According to r2SCAN, Zn₂CdMg₂Te₅ [P1, No. 1] has a calculated widest gap in the density of states around EF of 1.694 eV and a calculated ε(lowest unoccupied) − ε(highest occupied) of 1.694 eV.
According to PBEsol, TiSe [P6̄m2, No. 187] has a density of states within about 0.2 eV of the Fermi energy of 0.209 states/eV per atom and an average vF of 2.152 10⁵ m/s.
At the r2SCAN level, a neutral vacant scandium site (site 2 of 2) in ScYN₂ [Pmmm, No. 47] (24-atom cell, from the pure elements) shows an E_form of 10.3 eV.
According to PBEsol, tantalum at the tungsten position (site 2 of 3) in CrMoW₃N₅ [P3m1, No. 156] (1 in 12) has a density of states within about 0.4 eV of the Fermi energy of 0.605 states/eV per atom.
At the LDA level, the (100) surface of MnPt7Si2 [I4/mmm] (7.9 Å film) (remark: not the ground state; doubtful: it includes the strain energy of another functional's geometry) shows a surface energy per unit area of 2.4 J m⁻².
According to HSEsol, the AuLaO₃(100) surface [P2₁/m, No. 11] (15.3 Å film) has a calculated band gap Eg of 3.3 eV.
At the PBEsol level, a neutral vacant titanium site in a sheet of Ti₂HfTe₆ (36-atom cell, from the pure elements) (remark: doubtful) shows an E_form of 4.0 eV.
At the OFR2 level, a neutral vacant rubidium site in Be₄RbAs₃ [P4/mmm, No. 123] (32-atom cell, from the pure elements) (remark: doubtful: it includes the strain energy of another functional's geometry) shows an E_form of 2.0 eV.
According to SCAN+rVV10, a film, in (100) orientation, of Al₇Mg₂Ca₃ (about 14 Å thick (on the ordered crystal's own axes), with Ga for the outermost Al) (remark: doubtful: a label or description may not fit the structure that was computed) has a density of states within about 0.2 eV of the Fermi energy of 0.418 states/eV per atom.
According to HSE06, the ZnCd₄O₅(112̄0) surface [R3m, No. 160] (5.2 Å film) has a CBM depth below vacuum of 4.3 eV.
At the PBEsol level, Cl substituting for P (site 1 of 5) in BeP2 [C2/c] (1 in 48) shows a substitution energy of 1.3 eV.
At the PBEsol level, the SnPbSTe(110) surface [P2₁/m, No. 11] (11.0 Å film) shows a calculated band gap Eg of 0.7 eV.
At the LDA level, TlLi₂I₃ [P4̄m2, No. 115] shows a hole eff. mass (directional harmonic avg.) of 0.731 m0.
At the SevenNet-0 (machine-learned potential) level, the Rb₄OBr₂(100) surface [I4/mmm, No. 139] (5.4 Å film) shows a surface energy per unit area of 0.1 J m⁻².
According to vdW-DF-cx, a neutral Na vacancy in Na2Li2HfO4 [C2/m] (27-atom cell, from the pure elements) (remark: doubtful: it includes the strain energy of another functional's geometry) has an E_form of 3.9 eV.
According to r²SCAN+SOC, Ir substituting for Si (10-fold site) in Nb5Si3 [Fmmm] (1 in 12) has a density of states within about 0.4 eV of the Fermi energy of 0.428 states/eV per atom.